{"formula": "monoclinic HfO2(010) surface", "sg": "P2_1/c", "case": "5.2 Å film", "xc": "DFT-PBE", "specific surface energy [J/m2]": 2.33}